Calculated properties

crystal & case & functional & remark & Arrhenius activation energy of the reaction from the adsorbed state (250 °C) [eV] & log10 of the prefactor of the reaction from the adsorbed state in s⁻¹ (250 °C) & log10 of the rate constant of the reaction from the adsorbed state in s⁻¹ (250 °C) & log10 of the forward rate per site in s⁻¹, ignoring the reverse reaction (250 °C) \\
\hline
amorphous HfO2 with 6.7×10¹⁴ OH/cm² & reaction HfCl4 → HfCl3* + Cl* at a full inhibitor layer of benzotriazole (bound by benzotriazole + OH* → C6H4N3* + H2O; 4.2 per nm²), less one molecule per cell,, 1.19 nm² supercell, gas pressure 10 Pa & transition-state theory on r2SCAN+rVV10 & not checked against measurements; from a constrained structure, not a true saddle; one patch of a glass that a learned potential made; the top may be a constrained point on the way into the layer; with estimated vibrations & 0.94 & 14.4 & 5.4 & 1.3 \\